Simulation summary

Calculations on Mg2Pd (Fd-3m) (r2SCAN structure) with HSE06 + Boltzmann transport with a constant mean free path (remark: not checked against measurements) yield a transverse orbital magnetoresistance Δρ/ρ (averaged over three axes, with field times mean free path at 100 T nm) of 11 %, a transverse orbital magnetoresistance Δρ/ρ (averaged over three axes, with field times mean free path at 1000 T nm) of 190 %, a longitudinal orbital magnetoresistance Δρ/ρ (averaged over three axes, with field times mean free path at 100 T nm) of 5.6 % and a longitudinal orbital magnetoresistance Δρ/ρ (averaged over three axes, with field times mean free path at 1000 T nm) of 52 %.